Compound & Space group & Method & Remark & Result \\
\hline
CoCr2Se4 & C2/m & DFT (PBEsol) & - & DOS near E_F (about ±0.2 eV) 0.495 states/eV per atom; spin polarisation in the vicinity of the Fermi level 32.74 %; largest single-site spin moment (m_max) 2.818 Bohr magnetons \\
FeCoZn & P3m1 & r2SCAN meta-GGA & - & DOS near E_F (about ±0.2 eV) 0.784 states/eV per atom; spin polarisation in the vicinity of the Fermi level -63.37 %; largest single-site spin moment (m_max) 2.749 Bohr magnetons \\
Co3Sn2Sb & P4/mmm & DFT-LDA & doubtful & DOS near E_F (about ±0.2 eV) 1.224 states/eV per atom \\
Sc4AgCu2Zn & R-3m & r2SCAN meta-GGA & - & DOS near E_F (about ±0.2 eV) 0.668 states/eV per atom; polycrystalline shear modulus in the Voigt-Reuss-Hill approximation 41.23 GPa; VRH-averaged elastic modulus E 107.3 GPa; elastic stiffness c11 153.8 GPa; elastic stiffness c12 63.26 GPa; elastic stiffness c13 54.58 GPa \\